Q: What does DFT-r2SCAN give for TiAl3-type TaPd3?
A: The electronic density of states N(EF) with SO coupling is 0.33 per eV per atom.

Q: What does PBEsol + spin-orbit coupling give for YPt2In intermetallic in P6_3/mmc?
A: The a-axis resistivity at 300 K is 24 μΩ·cm and the c-axis resistivity at 300 K is 35 μΩ·cm.

Q: What does DFT-r2SCAN give for Nd2O2(CN2) in P-3m1 (at 300 K)?
A: The κ_lat is 9.1 W/m-K, the lattice thermal conductivity κ_pure of isotopically pure material is 9.3 W/m-K, the lattice thermal conductivity at a grain size of 100 nm is 6.4 W/m-K, the lattice contribution to the thermal diffusivity is 4.7 mm²/s, the heat capacity at constant volume (Cv) is 1.96 MJ/(m³ K) and the anharmonic phonon line width in % of frequency (heat-capacity-weighted average) is 2.6.

Task: estimate the DFT-r2SCAN result for CsCu3O2 in P-3m1.
Answer: Δa/a0 in percent at a ΔV/V0 of 1% 0.21 and percentage change in lattice constant c for a volume change of 1% 0.58